Q: What does DFT-r2SCAN give for 121Sb Mössbauer spectroscopy of Pd$_{2}$Pt$_{3}$Sb$_{2}$ (C2/m, no. 12)?
A: The isomeric shift of Sb referred to InSb is 1.10 mm/s, the Mössbauer quadrupole coupling of antimony is 1.20 mm/s, the electric field gradient V$_{zz}$ at Sb is -2.74 ×10²¹ V/m² and the η of the EFG at Sb is 0.45.

Q: What does DFT-r2SCAN give for 121Sb Mössbauer spectroscopy of Cu$_{2}$SbTe (P$\bar{6}$m2, no. 187)?
A: The isomeric shift of Sb referred to InSb is -2.14 mm/s, the Mössbauer quadrupole coupling of antimony is -2.59 mm/s, the electric field gradient V$_{zz}$ at Sb is 5.92 ×10²¹ V/m² and the η of the EFG at Sb is 0.00.

Task: estimate the r2SCAN+rVV10 result for 121Sb Mössbauer spectroscopy of NaSbBr$_{2}$Cl$_{4}$ (P4$_{2}$/m, no. 84).
Answer: isomeric shift of Sb referred to InSb 3.98 mm/s, Mössbauer quadrupole coupling of antimony 1.51 mm/s, electric field gradient V$_{zz}$ at Sb -3.45 ×10²¹ V/m² and η of the EFG at Sb 0.00

Task: estimate the r2SCAN+rVV10 result for 121Sb Mössbauer spectroscopy of La$_{5}$Sb$_{4}$S (I4/m, no. 87).
Answer: isomeric shift of Sb referred to InSb 1.07 mm/s, Mössbauer quadrupole coupling of antimony 0.20 mm/s, electric field gradient V$_{zz}$ at Sb -0.46 ×10²¹ V/m² and η of the EFG at Sb 0.05

Q: What does r2SCAN+rVV10 give for the 121Sb Mössbauer spectrum of BaIn2Sb2 (R-3m)?
A: The isomeric shift of Sb referred to InSb is 0.57 mm/s, the Mössbauer quadrupole coupling of antimony is 6.02 mm/s, the electric field gradient V$_{zz}$ at Sb is -13.7 ×10²¹ V/m² and the η of the EFG at Sb is 0.00.

Task: estimate the DFT-r2SCAN result for the 121Sb Mössbauer spectrum of SbP2O6F (C2/c).
Answer: isomeric shift of Sb referred to InSb -8.25 mm/s, Mössbauer quadrupole coupling of antimony 10.89 mm/s, electric field gradient V$_{zz}$ at Sb -24.8 ×10²¹ V/m² and η of the EFG at Sb 0.39

Task: estimate the DFT-r2SCAN result for 121Sb Mössbauer spectroscopy of Ga$_{2}$SbP (I$\bar{4}$2d, no. 122).
Answer: isomeric shift of Sb referred to InSb 0.87 mm/s, Mössbauer quadrupole coupling of antimony 0.55 mm/s, electric field gradient V$_{zz}$ at Sb -1.25 ×10²¹ V/m² and η of the EFG at Sb 0.00

Q: What does r2SCAN+rVV10 give for 121Sb Mössbauer spectroscopy of NaSnSb (P6$_{3}$mc, no. 186)?
A: The isomeric shift of Sb referred to InSb is -0.25 mm/s, the Mössbauer quadrupole coupling of antimony is 3.65 mm/s, the electric field gradient V$_{zz}$ at Sb is -8.32 ×10²¹ V/m² and the η of the EFG at Sb is 0.00.

Q: What does DFT-r2SCAN give for 121Sb Mössbauer spectroscopy of K$_{2}$Na$_{2}$Sb$_{2}$F$_{10}$·3H$_{2}$O (Cmcm, no. 63)?
A: The isomeric shift of Sb referred to InSb is -5.78 mm/s, the Mössbauer quadrupole coupling of antimony is 12.15 mm/s, the electric field gradient V$_{zz}$ at Sb is -27.7 ×10²¹ V/m² and the η of the EFG at Sb is 0.16.

Task: estimate the r2SCAN+rVV10 result for the 121Sb Mössbauer spectrum of Ba4BiSbO (Cmcm).
Answer: isomeric shift of Sb referred to InSb 1.28 mm/s, Mössbauer quadrupole coupling of antimony 2.07 mm/s, electric field gradient V$_{zz}$ at Sb -4.73 ×10²¹ V/m² and η of the EFG at Sb 0.76

Task: estimate the r2SCAN+rVV10 result for 121Sb Mössbauer spectroscopy of RhSbBr$_{6}$ (C2, no. 5).
Answer: isomeric shift of Sb referred to InSb -9.80 mm/s, Mössbauer quadrupole coupling of antimony -1.62 mm/s, electric field gradient V$_{zz}$ at Sb 3.70 ×10²¹ V/m² and η of the EFG at Sb 0.20

Task: estimate the DFT-r2SCAN result for the 121Sb Mössbauer spectrum of NiBiSb (Pmn21).
Answer: isomeric shift of Sb referred to InSb -0.89 mm/s, Mössbauer quadrupole coupling of antimony -5.16 mm/s, electric field gradient V$_{zz}$ at Sb 11.8 ×10²¹ V/m² and η of the EFG at Sb 0.30

Task: estimate the DFT-r2SCAN result for 121Sb Mössbauer spectroscopy of TiNbSb (Pnma, no. 62).
Answer: isomeric shift of Sb referred to InSb 2.29 mm/s, Mössbauer quadrupole coupling of antimony -2.54 mm/s, electric field gradient V$_{zz}$ at Sb 5.79 ×10²¹ V/m² and η of the EFG at Sb 0.88

Task: estimate the DFT-r2SCAN result for 121Sb Mössbauer spectroscopy of K$_{2}$Ga$_{2}$Sb$_{2}$O$_{7}$ (P$\bar{3}$m1, no. 164).
Answer: isomeric shift of Sb referred to InSb -1.00 mm/s, Mössbauer quadrupole coupling of antimony 14.97 mm/s, electric field gradient V$_{zz}$ at Sb -34.1 ×10²¹ V/m² and η of the EFG at Sb 0.00

Q: What does r2SCAN+rVV10 give for 121Sb Mössbauer spectroscopy of Pb$_{3}$Sb$_{2}$Te$_{2}$S$_{4}$ (R$\bar{3}$m, no. 166)?
A: The isomeric shift of Sb referred to InSb is -7.00 mm/s, the Mössbauer quadrupole coupling of antimony is 0.85 mm/s, the electric field gradient V$_{zz}$ at Sb is -1.94 ×10²¹ V/m² and the η of the EFG at Sb is 0.00.

Q: What does DFT-r2SCAN give for 121Sb Mössbauer spectroscopy of Ni$_{6}$Ge$_{2}$Sb (P$\bar{6}$2m, no. 189)?
A: The isomeric shift of Sb referred to InSb is 2.62 mm/s, the Mössbauer quadrupole coupling of antimony is -7.49 mm/s, the electric field gradient V$_{zz}$ at Sb is 17.1 ×10²¹ V/m² and the η of the EFG at Sb is 0.00.